Computed values

| crystal | system | method | remark | result |
|---|---|---|---|---|
| O vacancy near the interface of SiO₂ on relaxed Si₀.₅Ge₀.₅(001) | 0.1 Å into the Si0.5Ge0.5 from interface 1, total charge 0, reaction: Si-Si + H2 → Si-H + H-Si | HSE06 | one path at one site in one model; not checked against measurements | ΔETS vs. neutral site + H₂(g) 2.29 eV; FS energy referenced to the separated reactants, neutral site and gas-phase H₂ 0.50 eV |
| regular Si-O bond near the interface of nitrided SiO2 on Si0.75Ge0.25(110) strained to Si | 0.0 Å into the amorphous SiO2 from interface 1, total charge 0, reaction: among the atoms of Si-O + H2, a step that breaks H-H and forms Si-H and O-H | r2SCAN+rVV10 | one path at one site in one model; a more direct path may be much lower; not checked against measurements | ΔETS vs. neutral site + H₂(g) 2.17 eV |
| O vacancy near the amorphous La₂O₃/amorphous SiO₂ interface | 0.3 Å into the amorphous SiO2 from interface 1, total charge 0, reaction: the O vacancy + H2 → 2 H on its cations | r2SCAN | one path at one site in one model; the H2 is bound to the site; not checked against measurements | ΔETS vs. neutral site + H₂(g) 0.41 eV; FS energy referenced to the separated reactants, neutral site and gas-phase H₂ -0.52 eV |
| an O vacancy near the interface of HfO2 on Si(001) | 2.7 Å into the amorphous HfO2 from interface 1, the upper (001) face of Si against HfO2, total charge 0, reaction: the O vacancy + H2 → 2 H on its cations | r2SCAN | one path at one site in one model; the H2 is bound to the site; a doubtful saddle; no saddle lies above both ends; not checked against measurements | ΔETS vs. neutral site + H₂(g) 0.57 eV |
| O vacancy near the interface of orthorhombic Hf₀.₅Zr₀.₅O₂(100) on amorphous Al₂O₃ | 1.3 Å into the amorphous Al2O3 from interface 1, total charge 0, reaction: the O vacancy + H2 → 2 H on its cations | HSE06 | one path at one site in one model; not checked against measurements | ΔETS vs. neutral site + H₂(g) 1.66 eV; FS energy referenced to the separated reactants, neutral site and gas-phase H₂ -0.50 eV |
| vacant oxygen site near the boundary between the Al₂O₃ overlayer and indium-terminated InAs(001) | 0.4 Å into the amorphous Al2O3 from interface 1, the upper cation-terminated (001) face of InAs against Al2O3, total charge 0, reaction: the O vacancy + H2 → 2 H on its cations | r2SCAN | one path at one site in one model; the H2 is bound to the site; an end point may not be fully relaxed; may include a change elsewhere in the stack; not checked against measurements | ΔETS vs. neutral site + H₂(g) 0.50 eV; FS energy referenced to the separated reactants, neutral site and gas-phase H₂ -0.41 eV |